Computed values

Calculations on KTe [Pbam, No. 55] (-1.6% biaxial strain in the (001) plane) with DFT (LDA) yield an energy difference ΔE with respect to the unstrained lattice of 2.205 meV atom⁻¹ and a mean in-plane stress σ$_{∥}$ (positive = tensile) of -0.702 GPa. Calculations on CdSn$_{3}$O$_{4}$ [Amm2, No. 38] (+1% biaxial strain in the (001) plane) with vdW-DF2 yield an energy difference ΔE with respect to the unstrained lattice of 1.300 meV atom⁻¹ and a mean in-plane stress σ$_{∥}$ (positive = tensile) of 1.002 GPa. With hybrid DFT (HSE06), we obtain for Hf$_{2}$S [P6$_{3}$/mmc, No. 194] (+1.2% uniaxial strain along [11-20]) an energy difference ΔE with respect to the unstrained lattice of 1.627 meV atom⁻¹ and a uniaxial tensile stress (negative in compression) of 2.191 GPa. With r2SCAN+D4, we obtain for Li$_{4}$AgCl$_{5}$ [R3m, No. 160] (-1% uniaxial strain along [1-100]) an energy difference ΔE with respect to the unstrained lattice of 0.129 meV atom⁻¹ and a uniaxial tensile stress (negative in compression) of -0.191 GPa. With hybrid DFT (HSE06), we obtain for MnCo [Pm$\bar{3}$m, No. 221] (+3.6% biaxial strain in the (110) plane) (remark: doubtful) an energy difference ΔE with respect to the unstrained lattice of -3.718 meV atom⁻¹ and a mean in-plane stress σ$_{∥}$ (positive = tensile) of 3.450 GPa. With GFN1-xTB (tight binding), we obtain for B$_{5}$N$_{2}$P$_{2}$As [I$\bar{4}$m2, No. 119] (-1% uniaxial strain along [001]) an energy difference ΔE with respect to the unstrained lattice of 1.027 meV atom⁻¹ and a uniaxial tensile stress (negative in compression) of -3.334 GPa. With PET-OMat-S (machine-learned potential), we obtain for rock-salt BaO [Fm$\bar{3}$m, No. 225] (+1% biaxial strain in the (001) plane) an energy difference ΔE with respect to the unstrained lattice of 1.693 meV atom⁻¹ and a mean in-plane stress σ$_{∥}$ (positive = tensile) of 1.190 GPa. Calculations on Fr$_{2}$BaSrF$_{6}$ [Fm$\bar{3}$m, No. 225] (-1% biaxial strain in the (111) plane) with DFT (r2SCAN) yield an energy difference ΔE with respect to the unstrained lattice of 0.696 meV atom⁻¹ and a mean in-plane stress σ$_{∥}$ (positive = tensile) of -0.467 GPa. With DFT (r2SCAN), we obtain for MgCdGe$_{2}$As$_{4}$ [I$\bar{4}$, No. 82] (+2% uniaxial strain along [100], other dimensions held) an energy difference ΔE with respect to the unstrained lattice of 2.818 meV atom⁻¹ and a uniaxial tensile stress (negative in compression) of 1.796 GPa. Calculations on Sn$_{3}$SeS$_{5}$ [P3m1, No. 156] (+1.5% biaxial strain in the (0001) plane) with rVV10 yield an energy difference ΔE with respect to the unstrained lattice of 4.033 meV atom⁻¹ and a mean in-plane stress σ$_{∥}$ (positive = tensile) of 1.743 GPa. Calculations on CsIF$_{6}$ [R$\bar{3}$, No. 148] (+2% biaxial strain in the (10-10) plane, other dimensions held) with vdW-DF3-opt2 yield an energy difference ΔE with respect to the unstrained lattice of 1.174 meV atom⁻¹ and a mean in-plane stress σ$_{∥}$ (positive = tensile) of 0.692 GPa. With r2SCAN+SOC, we obtain for Zn2Hg4Se5Te [P3m1] (+3% biaxial strain in the (10-10) plane, other dimensions held) an energy difference ΔE with respect to the unstrained lattice of 17.51 meV atom⁻¹ and a mean in-plane stress σ$_{∥}$ (positive = tensile) of 3.128 GPa.